First-principles data

Q: What does PBEsol (partly with r²SCAN force constants) + T-matrix and Boltzmann transport give for a Ni dopant on a C site (Ni_C) in β-carborundum (charge +2, Ni relaxed off the site, like an interstitial beside a vacancy, no free-carrier scattering) (remark: the same calculation in r2SCAN missed its lab check on dopants that give free carriers; the defect's scattering is probably a little low; may not be converged in the phonon mesh; from a small supercell, whose images affect the defect strongly)?
A: The lattice thermal conductivity (LTC) with 1 × 10^17 defects/cm^3 at T = 300 K is 479 W m⁻¹ K⁻¹, the lattice thermal conductivity at 300 K for a defect concentration of 1 × 10¹⁸ cm⁻³ is 453 W m⁻¹ K⁻¹, the phonon contribution to the thermal conductivity at 300 K with 1 × 10¹⁹ defects per cm³ is 334 W m⁻¹ K⁻¹ and the lattice thermal conductivity at 300 K for a defect concentration of 1 × 10²⁰ cm⁻³ is 157 W m⁻¹ K⁻¹.